Simulation summary

When rhombohedral YLuO<sub>3</sub> (R32, no. 155) is calculated with r2SCAN, the cell length a is 5.719 Å, the lattice parameter c is 14.97 Å, the density ρ is 7.328 g/cm³, the avg. NN distance r<sub>NN</sub> is 2.212 Å and the mean bond length at the O site for 4-fold coordination is 2.271 Å.